LDA gives polar Pca2₁ Hf0.5Zr0.5O2 containing Sr on 3.12% of cation sites together with compensating O-site vacancies on 1.56% of O sites (film orientation (001), biaxial strain +3%, one Zr16Hf15SrO63 SQS, switching path: uniform, via Pbcm, oxygen through the cation planes) (remark: the same calculation in r2SCAN+rVV10 missed its lab check; real films switch at far lower fields) an intrinsic switching field from the maximum slope of the energy path, forward of 15.3 MV/cm and an intrinsic coercive field from the maximum slope of the switching path, backward of 15.3 MV/cm.

PBEsol predicts that polar Pca2₁ HfO2 containing Tb on 6.25% of cation sites together with compensating O-site vacancies on 1.56% of O sites (0 GPa, one Hf30Tb2O63 quasirandom supercell, spatially uniform +P to −P switching, tetragonal pathway) (remark: the same calculation in r2SCAN+rVV10 missed its lab check; the tetragonal structure is distorted; real films switch at far lower fields) has an intrinsic switching field from the maximum slope of the energy path, forward of 15.5 MV/cm and an intrinsic coercive field from the maximum slope of the switching path, backward of 11.6 MV/cm.

r2SCAN+rVV10 predicts that lithium- and tantalum-codoped wurtzite AlN, with 4.17% and 4.17% of cation sites occupied, respectively (zero stress, one Al44Li2Ta2N48 SQS supercell, coherent switching path through the planar layered-hexagonal structure) (remark: this method missed its lab check; real films switch at far lower fields) has an intrinsic switching field from the maximum slope of the energy path, forward of 22.8 MV/cm and an intrinsic coercive field from the maximum slope of the switching path, backward of 21.5 MV/cm.

r2SCAN gives polar orthorhombic (Pca21) ZrO2 with Sn on 6.25% of the cation sites ((111) film at 0% biaxial strain, one quasi-random Zr30Sn2O64 cell, uniform polarization reversal with oxygen crossing the cation planes, through Pbcm) (remark: the same calculation in r2SCAN+rVV10 missed its lab check; real films switch at far lower fields) an intrinsic switching field from the maximum slope of the energy path, forward of 14.1 MV/cm and an intrinsic coercive field from the maximum slope of the switching path, backward of 14.5 MV/cm.

r2SCAN+rVV10 gives yttrium-substituted HfO2 in the ferroelectric o-phase (Pca21) with a cation doping level of 6.25%, a compensating vacancy concentration of 1.56% of O sites and sequential dopant filling of adjacent (001) cation layers (zero stress, Hf30Y2O63 supercell, homogeneous switching via Pbcm with O atoms crossing the cation planes) (remark: this method missed its lab check; real films switch at far lower fields) an intrinsic switching field from the maximum slope of the energy path, forward of 16.7 MV/cm and an intrinsic coercive field from the maximum slope of the switching path, backward of 16.7 MV/cm.

r2SCAN+rVV10 predicts that La,Mo-codoped polar orthorhombic ZrO2 (Pca2₁) with 6.25% La and 3.12% Mo on the cation sites (mechanically free, single SQS configuration Zr29La2MoO64, uniform polarization flip, spacer layers turn polar and polar layers turn into spacers) (remark: this method missed its lab check; real films switch at far lower fields) has an intrinsic switching field from the maximum slope of the energy path, forward of 6.0 MV/cm and an intrinsic coercive field from the maximum slope of the switching path, backward of 6.7 MV/cm.

r2SCAN+rVV10 predicts that polar Pca2₁ HfO2 containing In on 6.25% of cation sites together with compensating O-site vacancies on 1.56% of O sites (film orientation (001), biaxial strain -2%, one Hf30In2O63 SQS, switching path: uniform, via Pbcm, oxygen through the cation planes) (remark: this method missed its lab check; real films switch at far lower fields) has an intrinsic switching field from the maximum slope of the energy path, forward of 22.6 MV/cm and an intrinsic coercive field from the maximum slope of the switching path, backward of 21.6 MV/cm.

LDA predicts that magnesium- and zirconium-codoped wurtzite AlN, with 8.33% and 8.33% of cation sites occupied, respectively (uniform switching path through layered-hexagonal, (0001) film, ε_biax = 0%, one quasirandom Al40Mg4Zr4N48 cell) (remark: the same calculation in r2SCAN+rVV10 missed its lab check; real films switch at far lower fields) has an intrinsic switching field from the maximum slope of the energy path, forward of 27.4 MV/cm and an intrinsic coercive field from the maximum slope of the switching path, backward of 26.8 MV/cm.

r2SCAN predicts that polar Pca2₁ ZrO2 containing Ba on 6.25% of cation sites together with compensating O-site vacancies on 3.12% of O sites (film orientation (111), biaxial strain +2%, one Zr30Ba2O62 SQS, switching path: uniform, via Pbcm, oxygen through the cation planes) (remark: the same calculation in r2SCAN+rVV10 missed its lab check; the polar phase is strongly distorted; real films switch at far lower fields) has an intrinsic switching field from the maximum slope of the energy path, forward of 14.5 MV/cm and an intrinsic coercive field from the maximum slope of the switching path, backward of 13.9 MV/cm.

r2SCAN+rVV10 predicts that polar orthorhombic (Pca21) Hf0.25Zr0.75O2 with Si on 3.12% of the cation sites (stress-free, one quasi-random Zr24Hf7SiO64 cell, uniform polarization reversal with the polar and spacer layers swapping roles) (remark: this method missed its lab check; another path to the same state is lower; real films switch at far lower fields) has an intrinsic switching field from the maximum slope of the energy path, forward of 13.5 MV/cm and an intrinsic coercive field from the maximum slope of the switching path, backward of 13.5 MV/cm.

r2SCAN gives lithium- and phosphorus-codoped wurtzite AlN, with 12.5% and 12.5% of cation sites occupied, respectively (zero stress, one Al36Li6P6N48 SQS supercell, coherent switching path through the planar layered-hexagonal structure) (remark: the same calculation in r2SCAN+rVV10 missed its lab check; real films switch at far lower fields) an intrinsic switching field from the maximum slope of the energy path, forward of 21.7 MV/cm and an intrinsic coercive field from the maximum slope of the switching path, backward of 28.0 MV/cm.

r2SCAN gives polar orthorhombic (Pca21) HfO2 with La on 6.25% of the cation sites and compensating vacancies on 1.56% of the O sites ((001) film at +1% biaxial strain, one quasi-random Hf30La2O63 cell, uniform polarization reversal with oxygen crossing the cation planes, through Pbcm) (remark: the same calculation in r2SCAN+rVV10 missed its lab check; real films switch at far lower fields) an intrinsic switching field from the maximum slope of the energy path, forward of 18.2 MV/cm and an intrinsic coercive field from the maximum slope of the switching path, backward of 18.1 MV/cm.